DFT results

1. MgCdZn2O4 (space group P3m1), +2% biaxial strain in the (11-20) plane: DFT-PBE conduction-band effective mass 0.17 m0
2. β-SnSe (space group Cmcm), +1.5% biaxial strain in the (010) plane, other dimensions held: LAK (remark: doubtful) conduction-band effective mass 0.22 m0
3. orthorhombic ordered Hf$_{0.25}$Zr$_{0.75}$O$_2$ (space group Amm2), (010) biaxial strain, ε = -0.5%: DFT-PBEsol conduction-band effective mass 0.78 m0
4. monoclinic AgSO$_3$ (space group P2$_1$/m): r2SCAN+D4 conduction-band effective mass 1.01 m0
5. SnS, sheet: DFT-PBEsol (remark: doubtful) conduction-band effective mass 0.15 m0
6. rhombohedral InGa$_4$AlP$_6$ (space group R3): DFT-PBEsol conduction-band effective mass 0.15 m0
7. tetragonal Y$_2$GaN$_3$ (space group I4/mmm): DFT-PBE conduction-band effective mass 0.27 m0
8. trigonal ScCuS$_2$ (space group P3m1): DFT-PBEsol conduction-band effective mass 0.75 m0